HSE06+D3(BJ) predicts that the zinc cadmium aluminum chloride ZnCdAl2Cl8 [P1] has an energy of formation of -1.46 eV/atom. PBEsol predicts that Sn4SSeTe2 [R3m] (+3.6% biaxial strain parallel to (11-20)) (remark: doubtful: the gap is so narrow that the bands may be crossed or inverted) has a calculated smallest direct gap of 0.303 eV. r2SCAN predicts that BeCN2 [I-4m2] (-2% axial strain in the [001] direction) has a mean transverse strain of 0.797 %. r2SCAN gives ilmenite-type lithium niobate (+2% biaxial strain parallel to (11-20)) an energy relative to the unstrained cell of 4.132 meV/atom and a mean in-plane stress, positive in tension of 2.854 GPa. PET-OMat-S (machine-learned potential) predicts that intermetallic MgZrIrCo [F-43m] has an energy of formation of -0.50 eV/atom. PBEsol gives intermetallic Nb5Cu [P4/mmm] (remark: without LO-TO splitting) a top optical phonon of 231 cm-1. SevenNet-l3i5 (machine-learned potential) gives cubic perovskite yttrium orthoaluminate a shear modulus (Hill average) of 122.9 GPa, a Young's modulus (Hill average) of 305.8 GPa, an elastic constant C11 of 336.1 GPa, an elastic constant C12 of 131.0 GPa, an elastic constant C44 of 138.6 GPa and a Poisson's ratio (Hill average) of 0.244. HSE06 gives Al4GeHfO10 [Amm2] (at a pressure of 10 GPa) a lowest optical phonon at the zone centre (negative if imaginary) of 127.9 cm⁻¹.